DFT results

Formula  Space group  Method  Result
L10 TiGa  No. 123  r2SCAN  minimum eigenvalue of the electron-phonon resistivity tensor ρ_e-ph at 300 K 12.23 uOhm cm; electrical resistivity anisotropy ratio (max/min) 2.19; electrical resistivity due to phonon scattering at 77 K, calculated with Ziman's formula and the r2SCAN functional 1.85 uOhm cm; phonon-limited temperature coefficient of resistivity α (r2SCAN, 300 K) 0.38 % per K; r2SCAN Drude scattering time τ at 300 K 12.8 fs; Drude plasma frequency calculated with r2SCAN 5.06 eV
Ti₂W₄Tc  No. 139  PBEsol  minimum eigenvalue of the electron-phonon resistivity tensor ρ_e-ph at 300 K 6.69 uOhm cm; electrical resistivity anisotropy ratio (max/min) 2.04; phonon contribution to the electrical resistivity at 77 K (Ziman formula) 0.98 uOhm cm; temperature coefficient of the phonon-limited resistivity at 300 K 0.38 % per K; Drude relaxation time at 300 K 17.5 fs; plasma frequency (PBEsol) 5.88 eV
ThGeSe  I4/mmm  PBEsol  minimum eigenvalue of the electron-phonon resistivity tensor ρ_e-ph at 300 K 20.73 uOhm cm; electrical resistivity anisotropy ratio (max/min) 4.47; phonon contribution to the electrical resistivity at 77 K (Ziman formula) 5.81 uOhm cm; temperature coefficient of the phonon-limited resistivity at 300 K 0.34 % per K; Drude relaxation time at 300 K 10.7 fs; plasma frequency (PBEsol) 4.04 eV
AcCuSb2  P4/nmm  r2SCAN  minimum eigenvalue of the electron-phonon resistivity tensor ρ_e-ph at 300 K 44.97 uOhm cm; electrical resistivity anisotropy ratio (max/min) 17.46; electrical resistivity due to phonon scattering at 77 K, calculated with Ziman's formula and the r2SCAN functional 15.19 uOhm cm; phonon-limited temperature coefficient of resistivity α (r2SCAN, 300 K) 0.34 % per K; r2SCAN Drude scattering time τ at 300 K 3.2 fs; Drude plasma frequency calculated with r2SCAN 4.81 eV
MoGeSi  No. 129  PBEsol  minimum eigenvalue of the electron-phonon resistivity tensor ρ_e-ph at 300 K 11.45 uOhm cm; electrical resistivity anisotropy ratio (max/min) 1.47; phonon contribution to the electrical resistivity at 77 K (Ziman formula) 1.44 uOhm cm; temperature coefficient of the phonon-limited resistivity at 300 K 0.402 % per K; Drude relaxation time at 300 K 50.1 fs; plasma frequency (PBEsol) 2.59 eV
Mg₃Ti₂B₁₀  No. 191  PBEsol  minimum eigenvalue of the electron-phonon resistivity tensor ρ_e-ph at 300 K 5.95 uOhm cm; electrical resistivity anisotropy ratio (max/min) 4.84; phonon contribution to the electrical resistivity at 77 K (Ziman formula) 0.13 uOhm cm; temperature coefficient of the phonon-limited resistivity at 300 K 0.637 % per K; Drude relaxation time at 300 K 29.6 fs; plasma frequency (PBEsol) 4.52 eV
PdTeSe  P3m1  r2SCAN  minimum eigenvalue of the electron-phonon resistivity tensor ρ_e-ph at 300 K 24.89 uOhm cm
ε-dititanium nitride  -  PBEsol  minimum eigenvalue of the electron-phonon resistivity tensor ρ_e-ph at 300 K 11.98 uOhm cm; electrical resistivity anisotropy ratio (max/min) 2.63; phonon contribution to the electrical resistivity at 77 K (Ziman formula) 1.32 uOhm cm; temperature coefficient of the phonon-limited resistivity at 300 K 0.45 % per K; Drude relaxation time at 300 K 15.6 fs; plasma frequency (PBEsol) 3.92 eV
Li₂PdPtH₂  No. 123  r2SCAN  minimum eigenvalue of the electron-phonon resistivity tensor ρ_e-ph at 300 K 2.37 uOhm cm; electrical resistivity anisotropy ratio (max/min) 2.15; electrical resistivity due to phonon scattering at 77 K, calculated with Ziman's formula and the r2SCAN functional 0.45 uOhm cm; phonon-limited temperature coefficient of resistivity α (r2SCAN, 300 K) 0.525 % per K; r2SCAN Drude scattering time τ at 300 K 24.7 fs; Drude plasma frequency calculated with r2SCAN 7.34 eV
MgAg₅  No. 164  PBEsol  minimum eigenvalue of the electron-phonon resistivity tensor ρ_e-ph at 300 K 2.67 uOhm cm; electrical resistivity anisotropy ratio (max/min) 1.03; square-wire resistivity ρ (w = 8 nm, T = 300 K) 10.4 uOhm cm
RhIrBeSi  No. 216  PBEsol  minimum eigenvalue of the electron-phonon resistivity tensor ρ_e-ph at 300 K 10.81 uOhm cm; electrical resistivity anisotropy ratio (max/min) 1.00; phonon contribution to the electrical resistivity at 77 K (Ziman formula) 1.50 uOhm cm; temperature coefficient of the phonon-limited resistivity at 300 K 0.391 % per K; Drude relaxation time at 300 K 19.4 fs; plasma frequency (PBEsol) 4.83 eV
ZrIn  P4/mmm  PBEsol  minimum eigenvalue of the electron-phonon resistivity tensor ρ_e-ph at 300 K 12.87 uOhm cm; electrical resistivity anisotropy ratio (max/min) 2.52; phonon contribution to the electrical resistivity at 77 K (Ziman formula) 2.79 uOhm cm; temperature coefficient of the phonon-limited resistivity at 300 K 0.35 % per K; Drude relaxation time at 300 K 12.1 fs; plasma frequency (PBEsol) 5.02 eV
La₂PI₂  No. 164  r2SCAN  minimum eigenvalue of the electron-phonon resistivity tensor ρ_e-ph at 300 K 36.90 uOhm cm
LiCu₂  No. 166  PBEsol  minimum eigenvalue of the electron-phonon resistivity tensor ρ_e-ph at 300 K 3.62 uOhm cm; electrical resistivity anisotropy ratio (max/min) 3.04; square-wire resistivity ρ (w = 8 nm, T = 300 K) 7.9 uOhm cm
BaRh₂GeAs  No. 107  r2SCAN  minimum eigenvalue of the electron-phonon resistivity tensor ρ_e-ph at 300 K 32.31 uOhm cm; electrical resistivity anisotropy ratio (max/min) 1.99; electrical resistivity due to phonon scattering at 77 K, calculated with Ziman's formula and the r2SCAN functional 7.04 uOhm cm; phonon-limited temperature coefficient of resistivity α (r2SCAN, 300 K) 0.354 % per K; r2SCAN Drude scattering time τ at 300 K 10.5 fs; Drude plasma frequency calculated with r2SCAN 3.47 eV
Zr₆PtBi₂  No. 189  r2SCAN  minimum eigenvalue of the electron-phonon resistivity tensor ρ_e-ph at 300 K 22.10 uOhm cm; electrical resistivity anisotropy ratio (max/min) 6.38; electrical resistivity due to phonon scattering at 77 K, calculated with Ziman's formula and the r2SCAN functional 9.05 uOhm cm; phonon-limited temperature coefficient of resistivity α (r2SCAN, 300 K) 0.35 % per K; r2SCAN Drude scattering time τ at 300 K 9.5 fs; Drude plasma frequency calculated with r2SCAN 3.19 eV
NaAgAl  Cmcm  PBEsol  minimum eigenvalue of the electron-phonon resistivity tensor ρ_e-ph at 300 K 6.83 uOhm cm; electrical resistivity anisotropy ratio (max/min) 5.64; phonon contribution to the electrical resistivity at 77 K (Ziman formula) 1.78 uOhm cm; temperature coefficient of the phonon-limited resistivity at 300 K 0.36 % per K; Drude relaxation time at 300 K 14.8 fs; plasma frequency (PBEsol) 5.79 eV
spinel copper cobalt sulfide  -  PBEsol  minimum eigenvalue of the electron-phonon resistivity tensor ρ_e-ph at 300 K 145.00 uOhm cm; electrical resistivity anisotropy ratio (max/min) 1.00; phonon contribution to the electrical resistivity at 77 K (Ziman formula) 18.03 uOhm cm; temperature coefficient of the phonon-limited resistivity at 300 K 0.39 % per K; Drude relaxation time at 300 K 5.9 fs; plasma frequency (PBEsol) 2.39 eV
Ni₃In₂S₂  No. 166  PBEsol  minimum eigenvalue of the electron-phonon resistivity tensor ρ_e-ph at 300 K 26.42 uOhm cm; electrical resistivity anisotropy ratio (max/min) 1.88; phonon contribution to the electrical resistivity at 77 K (Ziman formula) 4.58 uOhm cm; temperature coefficient of the phonon-limited resistivity at 300 K 0.38 % per K; Drude relaxation time at 300 K 16.6 fs; plasma frequency (PBEsol) 3.07 eV
RbThAu₄  No. 191  PBEsol  minimum eigenvalue of the electron-phonon resistivity tensor ρ_e-ph at 300 K 12.68 uOhm cm; electrical resistivity anisotropy ratio (max/min) 19.05; phonon contribution to the electrical resistivity at 77 K (Ziman formula) 4.24 uOhm cm; temperature coefficient of the phonon-limited resistivity at 300 K 0.34 % per K; Drude relaxation time at 300 K 13.2 fs; plasma frequency (PBEsol) 4.47 eV
lutetium monogermanide  No. 63  PBEsol  minimum eigenvalue of the electron-phonon resistivity tensor ρ_e-ph at 300 K 10.83 uOhm cm; electrical resistivity anisotropy ratio (max/min) 6.11; phonon contribution to the electrical resistivity at 77 K (Ziman formula) 3.67 uOhm cm; temperature coefficient of the phonon-limited resistivity at 300 K 0.36 % per K; Drude relaxation time at 300 K 13.0 fs; plasma frequency (PBEsol) 4.17 eV
WSi  No. 198  PBEsol  minimum eigenvalue of the electron-phonon resistivity tensor ρ_e-ph at 300 K 65.30 uOhm cm; electrical resistivity anisotropy ratio (max/min) 1.00; phonon contribution to the electrical resistivity at 77 K (Ziman formula) 11.87 uOhm cm; temperature coefficient of the phonon-limited resistivity at 300 K 0.36 % per K; Drude relaxation time at 300 K 4.7 fs; plasma frequency (PBEsol) 4.00 eV
LaAc₂Bi₃Te₂  No. 139  PBEsol  minimum eigenvalue of the electron-phonon resistivity tensor ρ_e-ph at 300 K 22.30 uOhm cm; electrical resistivity anisotropy ratio (max/min) 5.09; phonon contribution to the electrical resistivity at 77 K (Ziman formula) 6.84 uOhm cm; temperature coefficient of the phonon-limited resistivity at 300 K 0.34 % per K; Drude relaxation time at 300 K 9.2 fs; plasma frequency (PBEsol) 4.18 eV
Ti₂CO  No. 166  PBEsol  minimum eigenvalue of the electron-phonon resistivity tensor ρ_e-ph at 300 K 10.53 uOhm cm; electrical resistivity anisotropy ratio (max/min) 2.87; phonon contribution to the electrical resistivity at 77 K (Ziman formula) 0.67 uOhm cm; temperature coefficient of the phonon-limited resistivity at 300 K 0.46 % per K; Drude relaxation time at 300 K 10.3 fs; plasma frequency (PBEsol) 5.94 eV